DFT results

With PBEsol, we obtain for Ba2HfGeO6 (P4/mmm) a formation energy per atom of -2.9 eV atom⁻¹.
Calculations on MnTlCsCl₄Br₂ (No. 119) with r2SCAN yield a formation energy per atom of -1.4 eV atom⁻¹.
Calculations on CdZnMg₂SeTe₃ (No. 6) with rSCAN (remark: doubtful: it includes the strain energy of another functional's geometry) yield a formation energy per atom of -0.9 eV atom⁻¹.
Calculations on HgSbAs (No. 12) with TM (remark: doubtful: it includes the strain energy of another functional's geometry) yield a formation energy per atom of 0.1 eV atom⁻¹.